Calculated properties

Within r2SCAN, an O atom (neighbours Zn at 2.01 Å (which has 4 O), In at 2.09 Å (6 O), In at 2.13 Å (6 O), In at 2.35 Å (6 O)) in amorphous In-Zn oxide (In:Zn = 5:1) (defect-free, quenched sample 1) (remark: not checked against measurements; a learned potential made the glass) is found to have an O 1s binding energy shift in the initial-state approximation, relative to the O mean in the pristine film of 0.09 eV.
V_O near the interface of orthorhombic Hf0.5Zr0.5O2 with its (100) face on amorphous SiO2 (4.4 Å from interface 1 in a-SiO2, coordinated by 2 Si) was studied in HSE06 (remark: one site in one model; not converged with the cell's size; this method missed its lab check), where its Et − EV (+2/0, o-Hf0.5Zr0.5O2) equals 4.18 eV, its transition level below conduction band of orthorhombic Hf0.5Zr0.5O2 (+2/0) equals 1.38 eV, its Et − Ev (+2/0), a-SiO2 equals 4.64 eV and its thermodynamic transition level (+2/0), energy below the conduction band minimum of amorphous SiO2 equals 2.83 eV.
the reaction MoOCl4(g) + 2 HCHO(g) → Mo(s) + CO2(g) + CO(g) + 4 HCl(g) was studied in optB88-vdW//rev-vdW-DF2 (remark: this method missed its lab check, putting depositions too far uphill), where its ΔE_elec of reaction equals 1.13 eV, its reaction Gibbs energy at 200 °C with all gaseous species at partial pressures of 1 bar equals -0.97 eV, its reaction Gibbs energy at 300 °C with all gaseous species at partial pressures of 1 bar equals -1.35 eV and its reaction Gibbs energy at 400 °C with all gaseous species at partial pressures of 1 bar equals -1.73 eV.
the gas-phase ion-pair formation e⁻ + AlMe(OEt) → Al(OEt)⁺ + CH3⁻ + e⁻ was studied in B2GP-PLYP-D3(BJ)//ωB97X-D3(BJ) (remark: not checked against measurements), where its thermochemical threshold Eth(0 K) equals 9.92 eV.
the reaction HCOOH* → HCO* + OH* on Ru(0001) precovered with 1.3 PhEt per nm² (1.59 nm² cell, PhEt: ethylbenzene) was studied in optB88-vdW//rev-vdW-DF2 (remark: not checked against measurements; an adsorbed state may be short-lived), where its energy of reaction with all species adsorbed separately equals -0.67 eV.
An O atom (bonded to 3 Ga and 1 Zn; to 2 Ga and 1 Zn without the defect; 3.88 Å from the defect) at an O vacancy holding one H (charge -1; as H on metal; the missing O was bonded to 1 In and 2 Ga; nearest metals Ga at 1.6 Å, Ga at 2.2 Å, In at 2.5 Å, Ga at 2.7 Å and Ga at 3.5 Å) in amorphous In-Ga-Zn oxide (In:Ga:Zn = 2:3:1) was studied in r2SCAN (remark: such values missed their lab check; a learned potential made the glass; it may ionize in a larger cell; metals trap two of the electrons, and in HSE06 such forms are almost never as stable as charge +1; the sign means little, as η is near 1), where its ¹⁷O quadrupolar coupling constant C_Q equals 2.33 MHz and its EFG tensor asymmetry equals 0.96.
Within r2SCAN, interstitial N at the perfect screw dislocation in Si (Fd-3m) (Burgers vector 1/2⟨110⟩, line along ⟨110⟩, core structure: glide set, reconstructed with a double period, one defect per 15.4 Å of line) (remark: this method missed its lab check) is found to have a dislocation binding energy of the defect with charge 0, positive if attractive of 1.94 eV, a dislocation binding energy of the defect with charge +1, positive if attractive of 1.79 eV and a dislocation binding energy of the defect with charge -1, positive if attractive of 2.00 eV.
Within HSE06, interstitial H in the near-interface region of the Al2O3/Al0.25Ga0.75N(0001) system (in a-Al2O3, 2.4 Å from interface 1 with the Ga face (0001) of Al0.25Ga0.75N, relaxed with 1 O bond(s) at charge +1 and 3 Al bond(s) at charge -1) (remark: one site in one model; this method missed its lab check) is found to have a Fermi-contact term A_iso for H-1, atom of highest spin density, q = 0 of 1016.5 MHz.